Computed values

formula; symmetry; functional; calculated band gap [eV]
TaCu3S3Te; R3m; hybrid DFT (HSE06); 2.4
AlBiCl6; P312; HSE06+D3; 4.6